Calculations on the band of the Si-Cl stretch of Cl bonded to Si (one mode per cell) at the reacting site after the step GeCl4(g) → GeCl3* + Cl* (at two bonded surface atoms (bare Si and bare Si)) on otherwise H-covered Si(110) (1.3 nm² cell) with r2SCAN+rVV10 (remark: not checked against measurements; the product may have lower forms) yield an infrared intensity I⊥ (per cell, field perpendicular to the surface plane) of 6.7 km/mol.

With rev-vdW-DF2, we obtain for the band of the antisymmetric N-H stretch of hydrogen-bonded NH2 bonded to Si (one mode per cell) at the reacting site after the step N-H* + N-Hf(NH2)3* → (N)2Hf(NH2)2* + NH3 (earlier: HfCl4 binds at N-H and loses Cl as HCl, then NH3 replaces the grafted group's Cl with NH2, releasing HCl (three times)) on (0001) surface of β-Si3N4 bearing 6.0 NH2 and 6.0 NH per square nanometer (1.5 nm² cell) (remark: not checked against measurements; the product may have lower forms) an infrared intensity I⊥ (per cell, field perpendicular to the surface plane) of 4.8 km/mol.

With PBEsol, we obtain for the band of the scissor of PH2 bonded to Ge (one mode per cell) at the reacting site after the step PH3(g) → PH2* + H* (at two bonded surface atoms (bare Ge and bare Ge)) on otherwise H-covered Ge(110) (1.4 nm² cell) (remark: not checked against measurements; another conformer than in r2SCAN+rVV10; the product may have lower forms) an infrared intensity I⊥ (per cell, field perpendicular to the surface plane) of 0.4 km/mol.

Calculations on the band of the rock of CH3 bonded to Al (mixed with the rock of CH3 bonded to Al and Mo; the higher in wavenumber of 2 such; one mode per cell) at the reacting site after the step AlHMe2 → AlMe2* + H* on clean Mo(110) (1.1 nm² cell) with PBEsol (remark: not checked against measurements; the product may have lower forms) yield an infrared intensity I⊥ (per cell, field perpendicular to the surface plane) of 14 km/mol.

With rev-vdW-DF2, we obtain for the band of the bend of CH bonded to two C and Hf (mixed with the C-C stretch of CH bonded to two C and Hf; the highest in wavenumber of 6 such; 4 modes per cell) at the reacting site after the step O-H* + HfCp2Cl2 → O-Hf(C5H5)2Cl* + HCl on hydroxylated monoclinic HfO2(-111), with 2.3 terminal OH and 2.3 bridging OH per nm² (1.3 nm² cell) (remark: not checked against measurements; the product may have lower forms) an infrared intensity I⊥ (per cell, field perpendicular to the surface plane) of 2.2 km/mol.

Calculations on the band of the antisymmetric Si-Cl stretch of Cl bonded to Si (one mode per cell) at the reacting site after the step SiH2Cl2(g) → SiHCl2* + H* (at the two atoms of one dimer (bare Si and bare Si)) on clean Si0.25Ge0.75(001)-2×1 (2.5 nm² cell) with r2SCAN+rVV10 (remark: not checked against measurements; the product may have lower forms) yield an infrared intensity I⊥ (per cell, field perpendicular to the surface plane) of 0.6 km/mol.

Calculations on the band of the bend of CH bonded to two C and Ru (mixed with the C-C stretch of CH bonded to two C and Ru; the 4th highest in wavenumber of 5 such; 2 modes per cell) at the reacting site before the step O-Ru(C5H5)* + H2O + H2O → O-Ru(OH)* + CpH + H2O (earlier: RuCp2 binds at O-H and loses Cp as CpH) on α-cristobalite SiO2(101) with a single-silanol density of 4.9 nm⁻² (1.6 nm² cell) with PBEsol (remark: not checked against measurements; rough, from few k-points) yield an infrared band strength per cell, summed over the two in-plane axes of 41 km/mol.

Calculations on the band of the bend of CH bonded to two C and Ru (the 5th highest in wavenumber of 6 such; 2 modes per cell) at the reacting site after the step RuCp2 → Ru(C5H5)* + C5H5* on clean W(110) (1.1 nm² cell) with PBEsol (remark: not checked against measurements; the product may have lower forms) yield an infrared intensity I⊥ (per cell, field perpendicular to the surface plane) of 0.1 km/mol.

With r2SCAN+rVV10, we obtain for the band of the antisymmetric Si-H stretch of SiH3 bonded to Si (one mode per cell) at the reacting site after the step SiH4(g) → SiH3* + H* (at the two atoms of one dimer (bare Si and bare Si)) on clean Si0.75Ge0.25(001)-2×1 (2.4 nm² cell) (remark: not checked against measurements; the product may have lower forms) an infrared intensity I⊥ (per cell, field perpendicular to the surface plane) of 0.8 km/mol.

With PBEsol, we obtain for the band of the bend of OH bonded to two Zn (one mode per cell) at the reacting site before the step O-H* + WF6 → O-WF5* + HF on amorphous InGaZnO4 with 6.9 OH/nm² (1.2 nm² cell) (remark: not checked against measurements; one small patch, and a learned potential made the glass) an infrared intensity I⊥ (per cell, field perpendicular to the surface plane) of 0.6 km/mol.

With rev-vdW-DF2, we obtain for the band of the bend of CH bonded to two C and Ru (the 5th highest in wavenumber of 6 such; one mode per cell) at the reacting site before the step C5H5* → C5H4* + H* (earlier: Cp is adsorbed alone) on clean Ru(0001) (1.0 nm² cell) (remark: not checked against measurements) an infrared intensity I⊥ (per cell, field perpendicular to the surface plane) of 0.0 km/mol.

With PBEsol, we obtain for the band of the bend of OH bonded to Al (one mode per cell) at the reacting site before the step O-H* + SiMe3(NMe2) → O-SiMe3* + HNMe2 on hydroxylated α-Al2O3(1-102), with 4.1 terminal OH and 4.1 bridging OH per nm² (1.2 nm² cell) (remark: not checked against measurements) an infrared intensity I⊥ (per cell, field perpendicular to the surface plane) of 14 km/mol.

With rev-vdW-DF2, we obtain for the band of the C-H stretch of CH bonded to two C and Cu (one mode per cell) at the reacting site after the step aniline → NHPh* + H* (aniline dissociates at a bond to H) on clean Cu(111) (0.9 nm² cell) (remark: not checked against measurements; the product may have lower forms) an infrared intensity I⊥ (per cell, field perpendicular to the surface plane) of 0.5 km/mol.

Calculations on the band of the in-plane vibration of H bonded to three Ir (the highest in wavenumber of 3 such; 2 modes per cell) at the reacting site after the step SiH3* → SiH2* + H* (earlier: SiH4 dissociates at its bond to H) on clean Ir(111) (1.0 nm² cell) with r2SCAN+rVV10 (remark: not checked against measurements; one H had left the Si atom beforehand, which the equation doesn't show; the product may have lower forms) yield an infrared intensity I⊥ (per cell, field perpendicular to the surface plane) of 1.2 km/mol.

Calculations on the band of the free S-H stretch of weakly hydrogen-bonded SH2 bonded to Zn (one mode per cell) at the reacting site after the step S-H* + HfCl4 → S-HfCl3* + HCl on cubic (zinc-blende) ZnS(110) with H2S adsorbed two-thirds molecularly and one-third dissociatively as SH and H, at one molecule per surface Zn site (1.2 nm² cell) with r2SCAN+rVV10 (remark: not checked against measurements; the product may have lower forms) yield an infrared intensity I⊥ (per cell, field perpendicular to the surface plane) of 0.4 km/mol.

With PBEsol, we obtain for the band of the torsion of CH3 bonded to N (mixed with the skeletal bend at N bonded to two C and two La; one mode per cell) at the reacting site after the step SiMe3(NMe2) → SiMe3* + NMe2* on uncovered hexagonal La2O3(0001) (1.2 nm² cell) (remark: not checked against measurements; the product may have lower forms; less sure, as it couples to atoms that were held; rough, from few k-points) an infrared band strength per cell, summed over the two in-plane axes of 110 km/mol.

With r2SCAN+rVV10, we obtain for the band of the Co-C stretch of C bonded to Co, O and three Rh (mixed with the skeletal bend at Rh bonded to C, O and 9 Rh; the lower in wavenumber of 2 such; one mode per cell) at the reacting site after the step CoCp(CO)2 → Co(C5H5)(CO)* + CO* on clean Rh(111) (1.0 nm² cell) (remark: not checked against measurements; the product may have lower forms) an infrared intensity I⊥ (per cell, field perpendicular to the surface plane) of 2.6 km/mol.